Within DFT-r2SCAN, Ti10BBi6 [P-31m] is found to have a volume of 19.3 Å³ per atom.

Mg4Cu3 [P6/mmm] was studied in DFT-r2SCAN, where its volume equals 16.4 Å³ per atom.

Within DFT-r2SCAN, ordered Ag3In0.5Ga0.5 [R-3] is found to have a volume of 18.4 Å³ per atom.

Ni2MoSi2 [P4/mbm] was studied in DFT-r2SCAN, where its volume equals 11.8 Å³ per atom.